DFT results

wurtzite GaN, Si_{N}, charge 0, spin 1/2, about C1 symmetry, nucleus: Si with 4 Ga at 2.22 to 2.31 Å, part of the defect and with the most spin | PBEsol on HSE06 geometries (remark: the isotropic part lacks core polarization) | isotropic part of the ²⁹Si hyperfine tensor -26.9 MHz | b(²⁹Si) (A∥ = a + 2b) -54.1 MHz
α-cristobalite SiO2(101) surface with 4.9 single silanols/nm², etch step (*O)SiF3 + SF4(g) → *OSF3 + SiF4(g) (SF4 breaking the last Si-O back bond; once the site has reacted with 2 HF), cell area 1.63 nm² | rev-vdW-DF2//r2SCAN+rVV10 (remark: not checked against measurements) | initial-state adsorption energy Ead (negative for binding) -0.47 eV | ΔE_rxn with reactants and products at infinite separation 0.13 eV | overall reaction energy at the best site identified (reactants and products both separated) -0.28 eV | relative energy of the adsorbed product state (separated reactants = 0) -0.06 eV
thermal ALD of Rh on Rh(211) from RhCp(CO)2, then NH3, doses: 10 Pa for 2 s then 100 Pa for 10 s, with 5 s purges | a mean-field microkinetic model on RPBE//rev-vdW-DF2 (worse than guessing on published processes) (remark: this model missed its lab check; every site acts as a step edge in the model; the precursor already loosens a ligand as it lands; the model has no sink for the precursor's carbon, so any that stays limits growth; near this end, the cycles swing, perhaps falsely, and their mean is taken) | minimum ALD-window substrate temperature (50–400 °C scanned) 350 °C
elementary step NH3(ads) + F(ads) → NH2(ads) + HF(ads) on tetragonal MoSi2(112) with Si termination | rev-vdW-DF2 | nitrogen-hydrogen distance in the activated complex (bond being broken) 1.46 Å | H-F bond length in the transition state (forming bond) 1.06 Å | TS imaginary mode frequency with a frozen slab (absolute value) 88 cm⁻¹ | Q_ads^TS (Bader, net) -0.79 e | zero-point energy contribution to the forward activation barrier -0.10 eV
melt-quenched amorphous InGaZnO4 (quench rate 3 K/ps), O atom (bonded to 1 In and 1 Ga at 1.77 to 2.01 Å), undefected host, quenched structure no. 7 | HSE06 on r2SCAN geometries (remark: such values missed their lab check; a learned potential made the glass) | ¹⁷O quadrupolar coupling constant C_Q 5.10 MHz
the reaction cyclo[C(CH2CH3)CH2CH2CH2CH2]* → cyclo[C(CH2CH3)CH2CH2CH2CH]* + H* on Ru(0001) | RPBE//rev-vdW-DF2 (remark: the saddle is mainly another motion than the bond's breaking) | activation energy (Ea) relative to the adsorbed reactant state 0.13 eV
bare W(110), reaction NMe3 → C3H8N* + H* (by C-H scission; NMe3 = trimethylamine), 1.13 nm² cell | r2SCAN+rVV10 | q_Bader of the reacting C atom at the transition state 0.06 e | q_Bader of the reacting H atom at the transition state -0.15 e
adsorbed W cluster of size n = 6 on Cu(100), no reaction with the surface | DFT-PBEsol (remark: the same calculation in r2SCAN+rVV10 missed its lab check; rests on an intact structure that is metastable against reacting with the surface) | energy of the heaped or upright form less the flat-lying form 0.22 eV
bare monoclinic HfO2(-111), Cl atom (bonded to 2 Hf of the surface) of the adsorbed product of the step MoO2Cl2 → MoO2Cl* + Cl*, coverage 0.76 per nm² | PBEsol ΔSCF on r2SCAN+rVV10 geometries (remark: not checked against measurements; the product may have lower forms) | Cl 2p3/2 BE shift (reference: Cl attached to Mo in MoO2Cl2 vapor) -3.05 eV
gaseous FeBr(CO)4, name: bromotetracarbonyliron | B2GP-PLYP-D3(BJ)//ωB97X-D3(BJ) (remark: not checked against measurements; a ground state's spin is unsure) | adiabatic ionisation potential (AIP) 8.89 eV
H-Si(110) with one Si-H bond on each topmost Si atom, recoil ejection of SiH from the surface, 10.53 eV of recoil energy imparted along the outward normal to the entire SiH moiety, attached via 3 Si–Si bonds with its Si lying 1.22 Å beneath the topmost atom, 1.25 nm² simulation cell, 0 K, single run | r2SCAN molecular dynamics | outward z-displacement of SiH at time 6.55 fs 0.54 Å | outward z-displacement of SiH at time 13.41 fs 1.05 Å | outward z-displacement of SiH at time 21.27 fs 1.57 Å | outward z-displacement of SiH at time 29.22 fs 2.00 Å | outward z-displacement of SiH at time 42.22 fs 2.57 Å | outward z-displacement of SiH at time 55.64 fs 3.01 Å
interstitial O at a Σ17 61.9° (1 -5 5)/(-7 -1 1) asymmetric GB in bcc Mo, site ranked 3 of 60 by stability with a machine-learned interatomic potential (1 = most stable), 0.71 solute atoms/nm² | RPBE (remark: not checked against measurements; the solute changed the boundary's structure) | segregation energy relative to the most stable bulk Mo site (negative = bound) -2.14 eV
pristine β-Si3N4(0001), C atom (in C2H5Zn; bonded to 2 H, C and Zn, and to Si of the surface) of reacted ZnEt2 (split into C2H5Zn (on N and Si) and C2H5 (on Si)), 0.67 nm⁻² coverage | HSE06 ΔSCF on r2SCAN+rVV10 geometries (remark: not checked against measurements; the surface is metastable, as it has a lower form; other products may be lower) | core-level C 1s binding-energy shift (relative to C bonded to 2 H, C and Zn in gaseous ZnEt2) 0.80 eV
reaction Ta((CH3)3CN)(N(CH3)2)* → Ta((CH3)3CN)* + N(CH3)2* on N-terminated ε-TaN(10-11) | harmonic transition-state theory on optB88-vdW//rev-vdW-DF2 (remark: the same calculation in rev-vdW-DF2 missed its lab check on barriers; only an estimate, as no saddle converged) | log10 k_fwd (s⁻¹) at 200 °C 6.2 | log10 k_fwd (s⁻¹) at 300 °C 7.4 | log10 k_fwd (s⁻¹) at 400 °C 8.3 | log10 of the reverse rate constant in s⁻¹ at 300 °C, per site at unit coverages 10.6
monoclinic ZrO2 (space group P2_1/c, no. 14), V_{Zr}, charge -1, spin 1/2, about C1 symmetry, nucleus: Zr with 7 O at 1.92 to 2.75 Å, 2.75 Å from the atom with the most spin | r2SCAN on HSE06 geometries (remark: the state is in doubt; the isotropic part is numerically unsure by about 3 MHz; the isotropic part lacks core polarization; in a test radical the isotropic part was over 25% off the all-electron value) | ⁹¹Zr isotropic hyperfine coupling constant 2.56 MHz